Calculated properties

formula & space group & system & method & remark & result \\
\hline
Lu$_2$S$_2$Te & Immm, #71 & (010) slab, 10.4-Å-thick slab & r2SCAN+D3(BJ)-ATM+SOC & - & ionization energy 5.7 eV \\
Hf4ZrS5Se5 & Cm & sheet, 2 layers & mBEEF & - & calculated band gap 1.1 eV \\
HfSc$_5$Ru$_8$In$_2$ & P2/m, #10 & - & DFT-PBEsol & - & longitudinal speed of sound in a polycrystal 5.372 km/s; transverse speed of sound in a polycrystal 2.804 km/s; elastic Debye temperature 370.6 K \\
LaPd$_5$Ag$_2$ & C2/m, #12 & Pt substituting for Pd (Pt$_{Pd}$) (next to 4 Ag, 2 La and 6 Pd), 1 out of 20 & DFT (r2SCAN) & - & lattice constant a 5.957 Å; lattice constant b 5.955 Å; lattice constant c 8.363 Å; mean distance from the doped site to its 12 nearest neighbours 2.907 Å; change in volume per atom 0.079 % \\
Sr2AuSb & P4/mmm & neutral Au interstitial, 32-atom cell, from the pure elements & DFT (r2SCAN) & - & formation energy -0.1 eV \\
Cu$_2$HgBr$_3$I & Cm, #8 & neutral Br-on-I antisite (Br$_{I}$), periodic cell with 35 atoms & DFT (LDA) & - & calculated gap between filled and empty levels 0.141 eV \\
ZnSe$_2$ & Fm$\bar{3}$m, #225 & - & WC & - & density of states within about 0.4 eV of the Fermi level 0.597 states/eV per atom \\
Ca$_2$Pd$_4$InSb$_3$ & P$\bar{4}$m2, #115 & neutral In-on-Pd antisite (In$_{Pd}$) (site 3 of 3), 30-atom simulation cell, with respect to the elemental phases & r2SCAN+rVV10+SOC & doubtful: it includes the strain energy of another functional's geometry & formation energy 1.3 eV \\